Simulation summary

With binary-encounter-Bethe (BEB) theory on Hartree-Fock orbitals with an ωB97M-V threshold, we obtain for gaseous Nb(OEt)4 (name: tetraethoxoniobium) (remark: not checked against measurements; Hartree-Fock's electronic state may differ from DFT's) a total electron ionization cross section at 8 eV of 0.259 Å², a total electron ionization cross section at 10 eV of 0.511 Å², a total electron ionization cross section at 12 eV of 0.840 Å², a total electron ionization cross section at 15 eV of 2.86 Å², a total electron ionization cross section at 20 eV of 8.92 Å² and a total electron ionization cross section at 30 eV of 18.9 Å².
Calculations on B at an interstitial site in Si2CN4 [Aea2, orthorhombic] with r2SCAN with HSE06 band edges (remark: a lower state may be missing; a further charge may be stable; the carriers may be the host's own; a charge may not be stable) yield a lowest stable net charge of -3 e.
Calculations on the gas-phase insertion pathway from TaI5 + SiH2 to Ta(SiH2I)I4 with PW6B95-D3(BJ)//ωB97X-D3(BJ) (remark: the same calculation in ωB97M-V missed its lab check on transition metals' reaction enthalpies; the bond is only partly broken in the product) yield a H(products) − H(reactants) at 298 K of -241.5 kJ/mol.
Calculations on an O atom (of a hydroxyl; neighbours Ga at 1.83 Å (which has 4 O), In at 2.16 Å (6 O); H at 1.004 Å; 1.0 Å from the defect) at interstitial H (charge +1; as a hydroxyl; nearest metals Ga at 2.3 Å, Ga at 2.5 Å, Ga at 2.6 Å, In at 2.7 Å and In at 3.5 Å) in amorphous In-Ga-Zn oxide (In:Ga:Zn = 2:2:1) with r2SCAN with half a core hole (remark: such values missed their lab check; a learned potential made the glass; includes a lasting rearrangement of the glass) yield an O K-edge absorption onset shift relative to the same atom without the defect of 1.34 eV and a change in oxygen K-edge X-ray absorption centroid energy from that of the same atom without the defect of 1.61 eV.
With r2SCAN+rVV10, we obtain for wurtzite GaN containing 16.7 at.% gadolinium relative to total cations ((0001) film, +3% biaxial strain, Ga40Gd8N48 SQS cell, homogeneous polarization switching via the h-BN-like structure) a half of the polarisation reversal 2P_s along the c-axis of 108.0 μC cm⁻², an average relative displacement of anions and cations on polarization reversal of 1.112 Å and an effective charge per anion over the polarization reversal path of -3.10 e.
With scalar-relativistic MP2, we obtain for an isolated Si⁰–Pd⁰ atom pair (ΔE = E_pair − ΣE_atom, lowest electronic state identified) (remark: not checked against measurements) a potential energy of interaction with the atoms 0.5 Å apart of 1202.7 eV, a potential energy of interaction with the atoms 0.6 Å apart of 686.2 eV, a potential energy of interaction with the atoms 0.7 Å apart of 417.3 eV, a potential energy of interaction with the atoms 0.9 Å apart of 162.2 eV, a potential energy of interaction with the atoms 1 Å apart of 98.02 eV and a potential energy of interaction with the atoms 1.1 Å apart of 58.92 eV.
Calculations on substitutional C at a top-layer Si site of the Si-terminated NiSi2(111) surface (C displaced from the lattice site after relaxation) with rev-vdW-DF2 (remark: this method missed its lab check on pure metals; reference state: a whole plane shifted sideways, so it may depend on the slab's size) yield an E_segr from a like site at 4.6 Å depth to this site (negative if exothermic) of -0.53 eV.
Calculations on the gas-phase reaction MgF2 → MgF + F with PBE0-D3(BJ) yield an interatomic distance from magnesium to the fluorine atom of the leaving ligand in the reactant of 1.747 Å, a sum of Wiberg-Mayer bond orders to the leaving ligand of 0.24, a relaxed bond force constant k_relaxed for the bond that dissociates of 345 N/m, a Q_Bader(L), L = leaving ligand, reactant geometry of -0.89 e and an electronic dissociation energy with fragments kept at their geometries in the reactant of 559 kJ/mol.
With DFT-LDA, we obtain for polar orthorhombic (Pca21) Hf0.5Zr0.5O2 with Cd on 3.12% of the cation sites and compensating vacancies on 1.56% of the O sites (fully relaxed, single Zr16Hf15CdO63 SQS) (remark: not checked against measurements) a bulk modulus K (VRH) of 226 GPa and a Hill shear modulus, GH of 106 GPa.
Calculations on the etch step *RuF4 + *F → RuF5(g) (the Ru is an adatom, and takes F from the terrace) on Ru(0001) with a terrace F density of 1.0 per nm² (lateral cell area of 1.01 nm²) with r2SCAN+rVV10 (remark: not checked against measurements) yield a reaction energy to the most stable adsorbed product state found of 0.39 eV.
With r2SCAN+rVV10, we obtain for copper at the coincidence interface joining Ru(0001) to a graphene bilayer (substituting on the most compressed Ru site, one solute atom per 0.82 nm², matched at 13:16 surface cells, rotated by 13.9°, graphene strained by -1% and -1%) (remark: not checked against measurements; an idealized interface, with no sites tried inside the graphene) a ΔE_seg (bulk Ru substitutional reference, negative = exothermic segregation) of -0.59 eV.
With CCSD(T)//ωB97X-D3(BJ), we obtain for gaseous Si(NCO) (name: (isocyanato)silicon) (remark: not checked against measurements) a vertical ionization potential of 7.08 eV, an adiabatic ionization potential of 6.90 eV, an EA_vert of 1.11 eV, an adiabatic electron affinity of 1.30 eV and an anion VDE of 1.44 eV.